1. Fe₃PtP₈ (space group P2/m, no. 10): DFT-r2SCAN electronic density of states at the Fermi level N(E_F) 0.14 per eV per atom